TiMnSc₂O₆ [R3, No. 146], Cr_{Mn} center, substituted fraction x = 1/4 / DFT (PBEsol) / M_tot per cell 19 μ_B / highest spin magnetic moment among all atomic sites 4.002 μ_B
GaAlSeS [P-3m1], sheet, 4 layers / HSE06+D3 / ionisation energy 6.5 eV
Pt2CuAl [P4/mmm], Li substituting for Al, 25% Li / r2SCAN+SOC / average DOS within approximately ±0.4 eV of the Fermi level 0.371 states/eV per atom
PdPt₇ [Fm3̄m, No. 225], Au_{Pt} center (next to 12 Pt), substituted fraction x = 1/28 / WC / average DOS within approximately ±0.4 eV of the Fermi level 1.538 states/eV per atom
InGaS3 [Cc] / TPSS (remark: doubtful: the cell and its end members may not have kept one structure) / formation energy referenced to the Cc phases of Ga₂S₃ and In₂S₃ 14.04 meV per atom
MnPt2Se6 [C2/m] / HSE06 hybrid DFT / highest spin magnetic moment among all atomic sites 3.754 μ_B
(101̄0)-oriented SnPd₂Sc surface [P6₃/mmc, No. 194], 11.6-Å-thick slab / DFT (PBEsol) (remark: doubtful) / average DOS within approximately ±0.2 eV of the Fermi level 0.531 states/eV per atom
ZnCdSi2As4 [I-4] / HSE06 hybrid DFT / D_calc 4.868 g/cm³ / mean NN distance 2.409 Å / unit-cell parameter a 5.763 Å / cell parameter along the c axis 10.96 Å / mean nearest-neighbour (NN) distance of zinc for a coordination number of 4 2.495 Å / mean nearest-neighbour (NN) distance of cadmium for a coordination number of 4 2.617 Å
Al₄GaInSb₆ [P1, No. 1], Sb_{Al}× center (site 2 of 4), supercell size: 24 atoms, reference: pure elements / PET-OMat-S (machine-learned potential) / formation enthalpy 1.4 eV
SnLaSe [P4/nmm, No. 129] / r2SCAN meta-GGA / average DOS within approximately ±0.4 eV of the Fermi level 0.432 states/eV per atom
monazite-type BiPO₄, Mo_{P} center, substituted fraction x = 1/4 / PBEsol+U / M_tot per cell 0.999 μ_B / highest spin magnetic moment among all atomic sites 0.886 μ_B
Al₂In₂AsSb₃ [P3m1, No. 156] / DFT (PBEsol) / computed band gap 0.0 eV
Pb₃CoZr₅ [P6₃/mcm, No. 193], Au_{Co} center, substituted fraction x = 1/4 / DFT (PBEsol) / energy of substitution -0.3 eV
Ca2AuGa [Fm-3m] / MACE-MPA-0 (machine-learned potential) / aggregate compressional wave velocity VP 3.385 km s⁻¹ / polycrystalline transverse sound velocity 1.862 km s⁻¹ / Debye temperature from elastic constants 212.2 K
Al₃GaInSb₅ [Cm, No. 8] / DFT (PBEsol) / V/N 30 Å³/atom
(001)-oriented PdTeI surface [P4₂/mmc, No. 131], 8.4-Å-thick slab / DFT (PBEsol) / average DOS within approximately ±0.2 eV of the Fermi level 0.584 states/eV per atom
(101)-oriented Ag₄LaMg₅ surface [P4/mmm, No. 123], 9.7-Å-thick slab / HSE06 hybrid DFT / computed band gap 0.0 eV
Y₃Ca₅S₈ [R3̄m, No. 166], Nᵢ× center, 32-atom host supercell / TM / average DOS within approximately ±0.4 eV of the Fermi level 0.188 states/eV per atom
Ni₅GeAs₂, (001)-oriented film, film thickness ~11 Å, plane indexed on the ordered lattice / HSE12s+SOC / workfunction 5.3 eV
Y₂SrO₄ [Cmcm, No. 63] / SevenNet-0 (machine-learned potential) / bulk modulus B0 111 GPa
BaTiS4 [C2/c] / HSE06 hybrid DFT / V/N 28 Å³/atom
Sn₂ZnPdSr, (100)-oriented film, thickness t ≈ 9 Å (ordered-cell indices), Pt substitution at the outermost Pd sites / DFT-LDA (remark: doubtful) / average DOS within approximately ±0.2 eV of the Fermi level 0.549 states/eV per atom
Cd₂Sm, (101̄0)-oriented film, t ≈ 9 Å, outermost Cd atoms replaced with In / r2SCAN meta-GGA / workfunction 4.3 eV
BaZnTiSe4 [P4/nbm], (100) surface, 16.3 Å film / vdW-DF-cx (remark: doubtful: it includes the strain energy of another functional's geometry) / surface energy σ 0.3 J m-2